formula; space group; system; method; remark; result; measured
α-quartz silica; #154; arsenic incorporated on the silicon sublattice neighboring interstitial oxygen, ground-state structure at each charge state q; r2SCAN; not checked against measurements; "(+/0) donor level above the valence band 1.24 eV; dε(+1/0)/dP, referenced to the VBM 16 meV/GPa; linear pressure coefficient of E_CBM − ε(+1/0) 77 meV/GPa"; -
cubic Y2O3; Ia-3; Ge on Y's site, in its lowest form at each charge; DD-r2SCAN; "its two charges lie on unlike sites or axes; not checked against measurements"; "(+/-) transition level above the valence band 4.56 eV; dε(+1/-1)/dP, referenced to the VBM 51 meV/GPa; linear pressure coefficient of E_CBM − ε(+1/-1) -22 meV/GPa"; -
4H-SiC; P63mc; In on Si's site, on the hexagonal site of Si, net spin 1 μB at charge 0 and 0 μB at charge -1; r2SCAN; this method missed its lab check; "acceptor ionization energy (0/-) 0.22 eV; (0/-) acceptor level below the conduction band 2.38 eV"; -
substrate-free 1L 2H-MoSe2 with one Cr adatom; -; -; HSE06; such values missed their lab check; "(+/0) donor level above the valence band 1.21 eV; donor ionization energy (+/0) 0.76 eV; vacuum-referenced (+1/0) charge transition level -4.51 eV"; -
Cl_S/V_S complex (vacancy on the opposite side of the layer) in free-standing monolayer 2H-MoS2; -; -; HSE06; such values missed their lab check; "(+/0) donor level above the valence band 0.75 eV; donor ionization energy (+/0) 1.47 eV; vacuum-referenced (+1/0) charge transition level -5.63 eV; acceptor ionization energy (0/-) 1.81 eV; (0/-) acceptor level below the conduction band 0.41 eV; vacuum-referenced (0/-1) charge transition level -4.56 eV"; -
Sb adatom on free-standing monolayer h-BN; -; -; r2SCAN+rVV10; such values missed their lab check; "(+/0) donor level above the valence band 0.12 eV; vacuum-referenced (+1/0) charge transition level -5.92 eV; acceptor ionization energy (0/-) 4.19 eV; vacuum-referenced (0/-1) charge transition level -1.85 eV"; -
ferroelectric orthorhombic zirconia; -; rhodium incorporated on the zirconium sublattice; HSE06; "less sure for a partly filled d or f shell; the host's gap may be too narrow"; "(2+/+) double donor level above the valence band 0.45 eV; (2+/+) double donor level below the conduction band 5.07 eV; (+/0) donor level above the valence band 1.18 eV; donor ionization energy (+/0) 4.34 eV; acceptor ionization energy (0/-) 1.91 eV; (0/-) acceptor level below the conduction band 3.62 eV"; -
wurtzite cadmium sulfide; #186; nitrogen incorporated on the sulfur sublattice; G0W0 from r2SCAN + r2SCAN+rVV10 relaxation energies; "not converged with the cell's size; not checked against measurements"; acceptor ionization energy (0/-) 0.67 eV; -
2H-tungsten diselenide; -; rhenium incorporated on the tungsten sublattice; HSE06; "spin-orbit coupling matters here, and is left out; less sure for a partly filled d or f shell; a charge may not be stable"; "acceptor ionization energy (0/-) 1.43 eV; (0/-) acceptor level below the conduction band 0.08 eV"; -
m-hafnium oxide; -; fluorine incorporated on the oxygen sublattice neighboring fluorine incorporated on the oxygen sublattice, ground-state structure at each charge state q; r2SCAN; "one charge would lose its carrier to a band; not checked against measurements"; "acceptor ionization energy (0/-) 4.65 eV; dε(0/-1)/dP, referenced to the VBM 14 meV/GPa; linear pressure coefficient of E_CBM − ε(0/-1) -9 meV/GPa"; -
rhombohedral yttrium oxyfluoride; -; indium incorporated on the yttrium sublattice; G0W0 from r2SCAN + r2SCAN relaxation energies; "the host's gap may be too narrow; the carriers probably lie mostly on the host's atoms; not converged with the cell's size; not checked against measurements"; (0/2-) transition level above the valence band 5.44 eV; -
InGaZnO4; P2/m; W on In's site next to Zn on Ga's site, with its cations ordered, in its lowest form at each charge; DD-r2SCAN; not checked against measurements; "(2+/+) double donor level above the valence band 2.73 eV; dε(+2/+1)/dP, referenced to the VBM -31 meV/GPa; linear pressure coefficient of E_CBM − ε(+2/+1) 54 meV/GPa"; -
intralayer Fe interstitial in free-standing monolayer 2H-WS2; -; -; r2SCAN+rVV10; "the same atoms are lower as another defect; one charge is never the lowest in HSE06 (negative U); such values missed their lab check"; "(+/0) donor level above the valence band 0.89 eV; donor ionization energy (+/0) 1.08 eV; vacuum-referenced (+1/0) charge transition level -5.06 eV; acceptor ionization energy (0/-) 1.34 eV; (0/-) acceptor level below the conduction band 0.63 eV; vacuum-referenced (0/-1) charge transition level -4.61 eV"; -
O_i in a-In-Ga-Zn-O (In:Ga:Zn = 2:1:1); -; site geometry at q = 0: peroxide, O(1)–In 2.25, 2.34 Å, O(2)–In 2.23, 2.29, 2.30 Å; HSE06 (relaxed in HSE06); "a learned potential made the glass; not checked against measurements, and a related check on crystals missed; one site in one model"; (0/2-) transition level above the valence band 1.45 eV; -
dysprosium oxide; #206; tungsten incorporated on the dysprosium sublattice, Wyckoff 8a site, 6-fold coordinated by O, mean neighbour distance 2.28 Å; r2SCAN with HSE06 band edges; "spin-orbit coupling matters here, and is left out; less sure for a partly filled d or f shell; a charge may not be stable; the host's gap may be too narrow"; "acceptor ionization energy (0/-) 5.43 eV; (0/-) acceptor level below the conduction band 0.02 eV"; -
diamond cubic silicon; #227; germanium on a lattice site neighboring nitrogen on a lattice site, ground-state structure at each charge state q; HSE06; -; "acceptor ionization energy (0/-) 0.87 eV; dε(0/-1)/dP, referenced to the VBM -17 meV/GPa; linear pressure coefficient of E_CBM − ε(0/-1) -1 meV/GPa"; -
β-silicon nitride; #176; cerium incorporated on the silicon sublattice; HSE06; "less sure for a partly filled d or f shell; the host's gap may be too narrow; not checked against measurements"; "acceptor ionization energy (0/-) 3.05 eV; (0/-) acceptor level below the conduction band 2.72 eV"; -
HfZrO4; Cmmm; interstitial Ta; r2SCAN with HSE06 band edges; "a lower state may be missing; spin-orbit coupling matters here, and is left out; less sure for a partly filled d or f shell; an unsure finite-size correction; the host's gap may be too narrow"; "(5+/3+) transition level above the valence band 3.19 eV; (5+/3+) transition level below the conduction band 2.10 eV"; -
vanadium on Hf's site in free-standing monolayer 1T-HfSe2; -; -; r2SCAN+rVV10 with spin–orbit coupling; "a shallow level, mostly set by the cell's size; depends on the cell's size; such values missed their lab check"; "acceptor ionization energy (0/-) 0.17 eV; (0/-) acceptor level below the conduction band 0.61 eV; vacuum-referenced (0/-1) charge transition level -5.54 eV"; -
N_Te defect in a free-standing 2H-MoTe2 monolayer; -; -; dielectric-dependent range-separated hybrid r2SCAN; such values missed their lab check; "(+/0) donor level above the valence band 0.18 eV; donor ionization energy (+/0) 1.72 eV; vacuum-referenced (+1/0) charge transition level -5.22 eV; acceptor ionization energy (0/-) 0.94 eV; (0/-) acceptor level below the conduction band 0.96 eV; vacuum-referenced (0/-1) charge transition level -4.46 eV"; -
cubic gallium antimonide; -; tellurium incorporated on the antimony sublattice; HSE06 + a hydrogenic model with r2SCAN's band mass; "an unsure finite-size correction; spin-orbit coupling matters here, and is left out; this method missed its lab check"; "(+/0) donor level above the valence band 0.88 eV; donor ionization energy (+/0) 0.00 eV"; -
zinc-blende CdTe; F-43m; Cu on Cd's site; HSE06; "spin-orbit coupling matters here, and is left out; less sure for a partly filled d or f shell; this method missed its lab check"; "acceptor ionization energy (0/-) 0.25 eV; (0/-) acceptor level below the conduction band 1.33 eV"; CdTe (F-43m): defect level above the valence band = 0.15 eV (for Cu, acceptor, photoluminescence)
wurtzite aluminum nitride; -; zirconium incorporated on the aluminum sublattice neighboring hydrogen in an interstitial position, ground-state structure at each charge state q; DD-r2SCAN; not checked against measurements; "acceptor ionization energy (0/-) 5.67 eV; dε(0/-1)/dP, referenced to the VBM 12 meV/GPa; linear pressure coefficient of E_CBM − ε(0/-1) 32 meV/GPa"; -
interstitial O in amorphous In-Zn oxide (In:Zn = 1:3); -; at a site where it rests at charge 0 as a peroxide ion, with O bonded to Zn at 1.99 Å, In at 2.20 Å, In at 2.52 Å, and O bonded to Zn at 1.95 Å, In at 2.14 Å; r2SCAN; "a learned potential made the glass; not checked against measurements, and a related check on crystals missed; one site in one model"; (0/2-) transition level above the valence band 0.72 eV; -